## CaNpTcO6 (space group No. 163)
HSE results
computed minimum direct band gap: 2.41 eV

## Li3Ce3HfS8 (space group R-3m)
r²SCAN results
computed minimum direct band gap: 0.51 eV
computed band gap in the presence of spin-orbit coupling: 0.47 eV

## MnIBr (space group No. 14)
r2SCAN+U+rVV10 results
computed minimum direct band gap: 3.07 eV
computed band gap in the presence of spin-orbit coupling: 3.02 eV

## AcCrMoO6 (space group P312)
HSE results
computed minimum direct band gap: 2.86 eV
computed band gap in the presence of spin-orbit coupling: 2.53 eV

## C20H14O10Zn (space group P-1)
HSE results
computed minimum direct band gap: 3.52 eV
computed band gap in the presence of spin-orbit coupling: 3.50 eV

## LaTa3O9 (space group No. 62)
HSE results
computed minimum direct band gap: 4.34 eV
computed band gap in the presence of spin-orbit coupling: 4.31 eV
computed lowest direct energy gap with spin–orbit effects: 4.31 eV
measured: LaTa3O9 (perovskite): band gap = 3.87 eV

## BaNi2S3 (space group No. 63)
HSE results
computed minimum direct band gap: 1.49 eV

## CsLiPuO3 (space group No. 11)
HSE results
computed minimum direct band gap: 2.90 eV

## CdCoCl4 (space group C2/m)
HSE results
computed minimum direct band gap: 4.39 eV

## CsRbIn2Cl8 (space group No. 82)
HSE results
computed minimum direct band gap: 5.19 eV
computed band gap in the presence of spin-orbit coupling: 5.17 eV

## CsRbSiTe2Se (space group No. 12)
r2SCAN+rVV10 results
computed minimum direct band gap: 1.87 eV
computed band gap in the presence of spin-orbit coupling: 1.76 eV

## C14H16O3S (space group No. 2)
HSE results
computed minimum direct band gap: 4.40 eV
computed band gap in the presence of spin-orbit coupling: 4.36 eV

## Na2SrZrCl8 (space group P2/m)
HSE results
computed minimum direct band gap: 3.93 eV
computed band gap in the presence of spin-orbit coupling: 3.93 eV

## Fr2Li2SiO4 (space group No. 2)
HSE results
computed minimum direct band gap: 4.81 eV
computed band gap in the presence of spin-orbit coupling: 4.66 eV
computed lowest direct energy gap with spin–orbit effects: 4.79 eV

## CrSi4O10 (space group No. 2)
HSE results
computed minimum direct band gap: 3.75 eV

## CsSnSe3 (space group No. 2)
HSE results
computed minimum direct band gap: 2.14 eV
computed band gap in the presence of spin-orbit coupling: 1.89 eV
computed lowest direct energy gap with spin–orbit effects: 2.10 eV

## BaCa2PuCl8 (space group P2/m)
HSE results
computed minimum direct band gap: 1.63 eV

## Ca6Ge2O (space group P21/c)
HSE results
computed minimum direct band gap: 1.16 eV
computed band gap in the presence of spin-orbit coupling: 0.84 eV

## C10H14N8O4S2 (space group No. 14)
HSE results
computed minimum direct band gap: 4.99 eV
computed band gap in the presence of spin-orbit coupling: 4.99 eV

## Ca5Cu2Ir2O12 (space group No. 1)
HSE results
computed minimum direct band gap: 1.70 eV

## CsInThCl6 (space group No. 163)
r2SCAN+rVV10 results
computed minimum direct band gap: 3.91 eV
computed band gap in the presence of spin-orbit coupling: 3.83 eV

## La3PSe6 (space group No. 36)
HSE results
computed minimum direct band gap: 2.34 eV
computed band gap in the presence of spin-orbit coupling: 2.15 eV

## KNaCeCl6 (space group No. 163)
HSE results
computed minimum direct band gap: 3.31 eV
computed band gap in the presence of spin-orbit coupling: 3.22 eV

## C15H13FO3S (space group P-1)
r2SCAN+rVV10 results
computed minimum direct band gap: 3.49 eV